Simulation summary

formula & symmetry & system & functional & remark & highest saddle-point energy relative to the substitutional solute [eV] \\
\hline
Ta & P42/mnm & Fe migration by the interstitial mechanism & RPBE on r2SCAN geometries & the same calculation in r2SCAN missed its lab check & 2.72 \\